Imma MgB7(010) on P-4m2 InGaP2(100) [zincblende (110)] by r2SCAN+rVV10 => work of separation 2.83 J/m², shortest distance across 2.01 Å, interface dipole -0.77 eV